1. normal Si-Si bond close to the SiO2/Si0.75Ge0.25(001) interface, with the Si0.75Ge0.25 relaxed, 0.7 Å into the Si0.75Ge0.25 from interface 2, at a site bonded to 1 O + 3 Si, Fermi level at the VBM of Si0.75Ge0.25: HISS (remark: one site in one model; not checked against measurements) E_form in charge state q = 0, referenced to the as-built neutral configuration 0.00 eV
2. regular Si atom (as a self-trapping site) near the interface of nitrided SiO2 on Si(001), 2.8 Å into the amorphous SiO2 from interface 1, at a site bonded to 2 N + 2 O, Fermi level at the VBM of Si: HISS (remark: one site in one model; not checked against measurements) E_form in charge state q = 0, referenced to the as-built neutral configuration 0.00 eV
3. a regular Si atom (as a self-trapping site) near the interface of SiO2 on Si3N4, 0.8 Å into the amorphous SiO2 from interface 2, at a site bonded to 1 N + 3 O, Fermi level at the VBM of amorphous Si3N4: HISS (remark: one site in one model; not checked against measurements) E_form in charge state q = 0, referenced to the as-built neutral configuration 0.00 eV, E_form in charge state q = -1, referenced to the as-built neutral configuration 5.31 eV
4. a regular Si atom (as a self-trapping site) near the interface of HfO2/SiO2 on Si(001), 2.4 Å into the amorphous SiO2 from interface 1, the upper (001) face of Si against SiO2, at a site bonded to 4 O, Fermi level at the VBM of Si: HISS (remark: one site in one model; not checked against measurements) E_form in charge state q = 0, referenced to the as-built neutral configuration 0.00 eV